DFT results

- InPb4Te5 in I4/mmm, -1% uniaxial strain parallel to [100]: PBE (remark: doubtful: the k-mesh, or the interpolation on it, may be too coarse) DOS within ~0.2 eV of EF 0.162 states/eV per atom
- Ba2InBi in Amm2: PBE DOS within ~0.2 eV of EF 0.641 states/eV per atom, average Fermi velocity 3.075 10⁵ m/s
- NbWS4, two-dimensional (2D) nanosheet: GFN1-xTB (tight binding) DOS within ~0.2 eV of EF 0.798 states/eV per atom
- Fe2PtNi in Pmmm, +0.8% biaxial strain in the (010) plane: LAK DOS within ~0.2 eV of EF 0.565 states/eV per atom, average Fermi velocity 4.687 10⁵ m/s, spin polarization ratio near the Fermi energy -57.86 %, largest local spin magnetic moment μ_spin 3.124 μB
- ZnAl4 in Ccce: PBEsol (remark: doubtful: the k-mesh, or the interpolation on it, may be too coarse) DOS within ~0.2 eV of EF 0.379 states/eV per atom
- MoSiC2 in P-4m2, (001)-plane biaxial strain: +1%: AM05 DOS within ~0.2 eV of EF 0.660 states/eV per atom, average Fermi velocity 3.962 10⁵ m/s, strain energy per atom 2.093 meV atom⁻¹, average in-plane stress (tensile positive) 2.816 GPa
- MnFe3 in P-6m2: LDA DOS within ~0.2 eV of EF 1.150 states/eV per atom, average Fermi velocity 3.338 10⁵ m/s, E − E(Cmmm) -84.81 meV atom⁻¹
- TiTaMo4 in Amm2, +2.4% [001] uniaxial strain, lateral dimensions fixed: AM05 DOS within ~0.2 eV of EF 0.679 states/eV per atom
- K2ZrMoO6 in P4/mmm: revTPSS DOS within ~0.2 eV of EF 0.104 states/eV per atom
- SnAl3 in Cmmm: r2SCAN DOS within ~0.2 eV of EF 0.435 states/eV per atom
- AgGaSeTe in P3m1: PBEsol+D3(BJ) DOS within ~0.2 eV of EF 0.426 states/eV per atom
- Fe6GaSn in P-6m2, magnetic ordering: ferromagnetic: PBE DOS within ~0.2 eV of EF 0.577 states/eV per atom, spin polarization ratio near the Fermi energy -24.20 %, largest local spin magnetic moment μ_spin 2.250 μB